methyl-functionalized amorphous SiO₂ (model of SiOCH) with 2.8 Si-CH₃/nm² and 1.4 OH/nm², RuO4 adsorbed on a full inhibitor layer of butyltrihydroxysilane (bound by Si(nBu)(OH)3 → SiC4H11O3* + H*; 2.8 per nm²), 1.45 nm² supercell / rev-vdW-DF2//r2SCAN+rVV10 (remark: not checked against measurements; one patch of a glass that a learned potential made; the slab may have a lower form) / molecular adsorption energy (negative if bound) -0.42 eV
amorphous HfO2 with 6.7 OH per nm², butanal adsorbed, 1.19 nm² cell / rev-vdW-DF2//r2SCAN+rVV10 (remark: not checked against measurements; one patch of a glass that a learned potential made) / molecular adsorption energy (negative if bound) -1.01 eV
bare Ru(0001), bis(ethylcyclopentadienyl)ruthenium adsorbed on a full inhibitor layer of benzaldehyde (bound by benzaldehyde → C7H5O* + ½ H2; 2.5 per nm²), 1.57 nm² cell / optB88-vdW//r2SCAN+rVV10 (remark: not checked against measurements) / molecular adsorption energy (negative if bound) -1.20 eV
bare Mo(110), dicarbonyl(methylcyclopentadienyl)(nitrosyl)molybdenum adsorbed on a full inhibitor layer of (dimethylamino)trimethylsilane (bound by SiMe3(NMe2) → SiC5H14N* + ½ H2; 2.0 per nm²), 1.54 nm² cell / r2SCAN+rVV10 (remark: not checked against measurements; it binds more strongly between the inhibitors) / molecular adsorption energy (negative if bound) -0.53 eV
β-Si₃N₄(0001) with 6.0 OH/nm² and 6.0 NH/nm², tetrakis(dimethylamido)hafnium adsorbed on a full inhibitor layer of bis(dimethylamino)dimethylsilane (bound by SiMe2(NMe2)2 + H* → SiC4H12N* + C2H7N; 2.0 per nm²), less one molecule per cell,, 1.50 nm² supercell / ωB97M-V//r2SCAN+rVV10 (remark: not checked against measurements; the slab has a lower form) / molecular adsorption energy (negative if bound) -1.20 eV
bare Cu(111), tetrakis(tert-butoxo)hafnium adsorbed on a full inhibitor layer of ethanol (bound by EtOH → C2H5O* + ½ H2; 4.7 per nm²), 1.48 nm² cell / r2SCAN+rVV10 (remark: not checked against measurements; the inhibitors move aside, over an unknown barrier) / molecular adsorption energy (negative if bound) -0.93 eV
TiN(100) (clean surface), (benzene)(1,3-cyclohexadiene)ruthenium adsorbed on a full inhibitor layer of acetylacetone (enol) (bound by Hacac → C5H7O2* + ½ H2; 3.4 per nm²), 1.78 nm² supercell / optB88-vdW//r2SCAN+rVV10 (remark: not checked against measurements; its electronic state is in doubt) / molecular adsorption energy (negative if bound) -0.76 eV
clean W(110), AlCl3 adsorbed on a full inhibitor layer of aniline (bound by aniline → C6H6N* + ½ H2; 2.0 per nm²), less one molecule per cell,, 1.48 nm² supercell / optB88-vdW//r2SCAN+rVV10 (remark: not checked against measurements) / molecular adsorption energy (negative if bound) -2.82 eV